Simulation summary

A sheet of V2TaNbAs4Br4 was studied in SevenNet-0 (machine-learned potential), where its energy of mixing from VNbAs2Br2 and VTaAs2Br2 as such sheets equals -6.811 meV/atom.